{"formula": "GaRb3Se3", "sg": "C2/m", "xc": "r2SCAN+rVV10", "crystal elongation from the Wulff construction": 1.14, "equilibrium morphology flatness": 1.27, "fraction of the Wulff shape covered by the predominant {hkl} family [%]": 37, "weighted surface energy of the Wulff shape [J/m2]": 0.30, "E_f of a 5 nm nanoparticle [eV per atom]": -1.180, "equilibrium crystal shape (ECS) sphericity Ψ": 0.919}
{"formula": "CeGaNi2", "sg": "Pmma", "xc": "r2SCAN+rVV10", "crystal elongation from the Wulff construction": 1.13, "equilibrium morphology flatness": 1.45, "fraction of the Wulff shape covered by the predominant {hkl} family [%]": 30, "weighted surface energy of the Wulff shape [J/m2]": 1.505, "E_f of a 5 nm nanoparticle [eV per atom]": -0.292, "equilibrium crystal shape (ECS) sphericity Ψ": 0.91}
{"formula": "La4Zn2O", "sg": "I4/mmm", "xc": "r2SCAN+rVV10", "remark": "with most of the surface rearranged", "crystal elongation from the Wulff construction": 1, "equilibrium morphology flatness": 1.09, "weighted surface energy of the Wulff shape [J/m2]": 1.022, "E_f of a 5 nm nanoparticle [eV per atom]": -0.832, "equilibrium crystal shape (ECS) sphericity Ψ": 0.97}
{"formula": "Al3C5Zr3", "sg": "P63/mmc", "xc": "DFT-r2SCAN", "crystal elongation from the Wulff construction": 1, "equilibrium morphology flatness": 1.12, "fraction of the Wulff shape covered by the predominant {hkl} family [%]": 54, "weighted surface energy of the Wulff shape [J/m2]": 2.101, "E_f of a 5 nm nanoparticle [eV per atom]": -0.470}
{"formula": "Hf5ZrN3", "sg": "C2/m", "xc": "DFT-r2SCAN", "crystal elongation from the Wulff construction": 1.04, "equilibrium morphology flatness": 1.006, "weighted surface energy of the Wulff shape [J/m2]": 2.17, "E_f of a 5 nm nanoparticle [eV per atom]": -1.083, "equilibrium crystal shape (ECS) sphericity Ψ": 0.93}
{"formula": "ordered Mg0.4Cd0.6Se", "sg": "I-4m2", "xc": "r2SCAN+rVV10", "crystal elongation from the Wulff construction": 1, "equilibrium morphology flatness": 1.04, "fraction of the Wulff shape covered by the predominant {hkl} family [%]": 62, "weighted surface energy of the Wulff shape [J/m2]": 0.54, "E_f of a 5 nm nanoparticle [eV per atom]": -0.891, "equilibrium crystal shape (ECS) sphericity Ψ": 0.91}
{"formula": "GeHf3O8", "sg": "I-42m", "xc": "r2SCAN+rVV10", "crystal elongation from the Wulff construction": 1, "equilibrium morphology flatness": 1.11, "fraction of the Wulff shape covered by the predominant {hkl} family [%]": 41, "weighted surface energy of the Wulff shape [J/m2]": 1.84, "E_f of a 5 nm nanoparticle [eV per atom]": -3.219, "equilibrium crystal shape (ECS) sphericity Ψ": 0.955}
{"formula": "CoPd8", "sg": "I4/mmm", "xc": "DFT-r2SCAN", "crystal elongation from the Wulff construction": 1.03, "equilibrium morphology flatness": 1, "fraction of the Wulff shape covered by the predominant {hkl} family [%]": 56, "weighted surface energy of the Wulff shape [J/m2]": 1.634, "E_f of a 5 nm nanoparticle [eV per atom]": 0.169, "equilibrium crystal shape (ECS) sphericity Ψ": 0.94}
{"formula": "MgN2Ta", "sg": "I41/amd", "xc": "DFT-r2SCAN", "crystal elongation from the Wulff construction": 1, "equilibrium morphology flatness": 1.1, "fraction of the Wulff shape covered by the predominant {hkl} family [%]": 60, "weighted surface energy of the Wulff shape [J/m2]": 1.43, "E_f of a 5 nm nanoparticle [eV per atom]": -1.157, "equilibrium crystal shape (ECS) sphericity Ψ": 0.81}
{"formula": "AlS", "sg": "R3m", "xc": "r2SCAN+rVV10", "crystal elongation from the Wulff construction": 1, "fraction of the Wulff shape covered by the predominant {hkl} family [%]": 78}
{"formula": "PbLa4Se3", "sg": "I4/mmm", "xc": "r2SCAN+rVV10", "crystal elongation from the Wulff construction": 1.05, "equilibrium morphology flatness": 1, "weighted surface energy of the Wulff shape [J/m2]": 0.71, "E_f of a 5 nm nanoparticle [eV per atom]": -1.719, "area fraction of {001} facets in the Wulff shape [%]": 31.2}
{"formula": "CaGaN", "sg": "P4/nmm", "xc": "DFT-r2SCAN", "crystal elongation from the Wulff construction": 1.45, "equilibrium morphology flatness": 1, "fraction of the Wulff shape covered by the predominant {hkl} family [%]": 74, "weighted surface energy of the Wulff shape [J/m2]": 0.70, "E_f of a 5 nm nanoparticle [eV per atom]": -0.757, "equilibrium crystal shape (ECS) sphericity Ψ": 0.80}
{"formula": "As4S3Sc8", "sg": "C2/m", "xc": "DFT-r2SCAN", "crystal elongation from the Wulff construction": 1.06, "equilibrium morphology flatness": 1, "weighted surface energy of the Wulff shape [J/m2]": 0.706, "E_f of a 5 nm nanoparticle [eV per atom]": -1.555, "equilibrium crystal shape (ECS) sphericity Ψ": 0.81}
{"formula": "Ag2Au3Sr3", "sg": "Cmcm", "xc": "r2SCAN+rVV10", "crystal elongation from the Wulff construction": 1.07, "equilibrium morphology flatness": 1.05, "fraction of the Wulff shape covered by the predominant {hkl} family [%]": 28, "weighted surface energy of the Wulff shape [J/m2]": 0.823, "E_f of a 5 nm nanoparticle [eV per atom]": -0.418, "equilibrium crystal shape (ECS) sphericity Ψ": 0.95}
{"formula": "PtS7Ta2", "sg": "C2/m", "xc": "r2SCAN+D4", "crystal elongation from the Wulff construction": 1.53, "equilibrium morphology flatness": 3.05, "fraction of the Wulff shape covered by the predominant {hkl} family [%]": 65, "weighted surface energy of the Wulff shape [J/m2]": 0.28, "E_f of a 5 nm nanoparticle [eV per atom]": -0.804, "equilibrium crystal shape (ECS) sphericity Ψ": 0.66}
{"formula": "MnNi5", "sg": "Cmmm", "xc": "DFT-r2SCAN", "crystal elongation from the Wulff construction": 1.02, "equilibrium morphology flatness": 1.01, "weighted surface energy of the Wulff shape [J/m2]": 2.28, "E_f of a 5 nm nanoparticle [eV per atom]": 0.072, "equilibrium crystal shape (ECS) sphericity Ψ": 0.94}
{"formula": "PSc5Te4", "sg": "R-3m", "xc": "r2SCAN+rVV10", "crystal elongation from the Wulff construction": 1.03, "equilibrium morphology flatness": 1, "weighted surface energy of the Wulff shape [J/m2]": 0.65, "E_f of a 5 nm nanoparticle [eV per atom]": -1.260, "equilibrium crystal shape (ECS) sphericity Ψ": 0.82}
{"formula": "O2Sb3Sr6", "sg": "I4/mmm", "xc": "r2SCAN+rVV10", "crystal elongation from the Wulff construction": 1, "equilibrium morphology flatness": 1.458, "fraction of the Wulff shape covered by the predominant {hkl} family [%]": 39, "weighted surface energy of the Wulff shape [J/m2]": 0.61, "E_f of a 5 nm nanoparticle [eV per atom]": -1.714, "equilibrium crystal shape (ECS) sphericity Ψ": 0.89}
{"formula": "Li4Pd2Sn", "sg": "P1", "xc": "r2SCAN+rVV10", "crystal elongation from the Wulff construction": 1.06, "equilibrium morphology flatness": 1.04, "fraction of the Wulff shape covered by the predominant {hkl} family [%]": 15, "weighted surface energy of the Wulff shape [J/m2]": 0.932, "E_f of a 5 nm nanoparticle [eV per atom]": -0.320, "equilibrium crystal shape (ECS) sphericity Ψ": 0.95}
{"formula": "α-Si4Zr5", "xc": "DFT-r2SCAN", "crystal elongation from the Wulff construction": 1.03, "equilibrium morphology flatness": 1, "fraction of the Wulff shape covered by the predominant {hkl} family [%]": 30, "weighted surface energy of the Wulff shape [J/m2]": 1.95, "E_f of a 5 nm nanoparticle [eV per atom]": -0.673, "equilibrium crystal shape (ECS) sphericity Ψ": 0.97}
{"formula": "CsCuS4", "sg": "P212121", "xc": "r2SCAN+rVV10", "crystal elongation from the Wulff construction": 1.53, "equilibrium morphology flatness": 1.17, "fraction of the Wulff shape covered by the predominant {hkl} family [%]": 41, "weighted surface energy of the Wulff shape [J/m2]": 0.31, "E_f of a 5 nm nanoparticle [eV per atom]": -0.486}
{"formula": "ScNi3Ga2", "sg": "P63/mmc", "xc": "DFT-r2SCAN", "crystal elongation from the Wulff construction": 1, "equilibrium morphology flatness": 1.1, "fraction of the Wulff shape covered by the predominant {hkl} family [%]": 40, "weighted surface energy of the Wulff shape [J/m2]": 1.752, "E_f of a 5 nm nanoparticle [eV per atom]": -0.372, "equilibrium crystal shape (ECS) sphericity Ψ": 0.96}
{"formula": "CdHg2SeTe2", "sg": "Cmc21", "xc": "r2SCAN+rVV10", "crystal elongation from the Wulff construction": 1.49, "equilibrium morphology flatness": 1.144, "fraction of the Wulff shape covered by the predominant {hkl} family [%]": 40, "weighted surface energy of the Wulff shape [J/m2]": 0.29, "E_f of a 5 nm nanoparticle [eV per atom]": -0.233, "equilibrium crystal shape (ECS) sphericity Ψ": 0.90}
{"formula": "Ge2NaO6Sc", "sg": "C2/c", "xc": "DFT-r2SCAN", "crystal elongation from the Wulff construction": 1.2, "equilibrium morphology flatness": 1.11, "fraction of the Wulff shape covered by the predominant {hkl} family [%]": 52, "weighted surface energy of the Wulff shape [J/m2]": 0.95, "E_f of a 5 nm nanoparticle [eV per atom]": -2.325, "equilibrium crystal shape (ECS) sphericity Ψ": 0.872}